With GGA-PBEsol, we obtain for LaYO<sub>2</sub> (R-3m, rhombohedral) a bulk modulus of 102 GPa.

With GGA-PBEsol, we obtain for InGa2AlS6 (C2/c) a bulk modulus of 73 GPa.

Calculations on Hf<sub>2</sub>Ta<sub>3</sub> (C2/m, monoclinic) with PET-OMat-S (machine-learned potential) yield a bulk modulus of 135 GPa.

Calculations on MgCd<sub>3</sub>Ti<sub>4</sub>N<sub>8</sub> (P1, triclinic) with PET-OMat-S+D3(BJ) (machine-learned potential) yield a bulk modulus of 143 GPa.

With MACE-MPA-0 (machine-learned potential), we obtain for Ba<sub>7</sub>SrPd<sub>2</sub>Au<sub>6</sub> (Fmm2, orthorhombic) a bulk modulus of 30 GPa.

Calculations on CaMgAgGaSe4 (I-4) with PET-OMat-S (machine-learned potential) yield a bulk modulus of 42 GPa.

With SevenNet-l3i5 (machine-learned potential), we obtain for NbWMo<sub>2</sub>Si<sub>2</sub>Ge<sub>6</sub> (Imm2, orthorhombic) a bulk modulus of 166 GPa.

With MACE-MPA-0 (machine-learned potential), we obtain for Ba<sub>5</sub>BiSbO<sub>2</sub> (Cm, monoclinic) a bulk modulus of 27 GPa.

Calculations on HfZr<sub>3</sub>Pt<sub>4</sub>Pd<sub>8</sub> (I4/mmm, tetragonal) with PET-OMAD-S (machine-learned potential) yield a bulk modulus of 193 GPa.

With MACE-MPA-0 (machine-learned potential), we obtain for W<sub>2</sub>Ru<sub>2</sub>CuNi<sub>3</sub> (Fmmm, orthorhombic) a bulk modulus of 257 GPa.

Calculations on Au<sub>4</sub>Li<sub>2</sub>Pd (Immm, orthorhombic) with GGA-PBEsol yield a bulk modulus of 118 GPa.

With r²SCAN, we obtain for MnAl<sub>6</sub>Si<sub>2</sub> (P-62m, hexagonal) a bulk modulus of 104 GPa.

With BEEF-vdW, we obtain for Ba<sub>4</sub>MgCd<sub>3</sub> (Im-3m, cubic) a bulk modulus of 19 GPa.

Calculations on Pd<sub>2</sub>Au<sub>2</sub>Zn (Fmmm, orthorhombic) with PET-OMAD-S (machine-learned potential) yield a bulk modulus of 167 GPa.

Calculations on CrAlSe<sub>3</sub> (Cmc2<sub>1</sub>, orthorhombic) with rVV10 yield a bulk modulus of 40 GPa.

With GGA-PBEsol, we obtain for rock-salt potassium iodide a bulk modulus of 13 GPa. As measured, it has a bulk modulus of 11.7 GPa (NaCl structure, 298 K, adiabatic).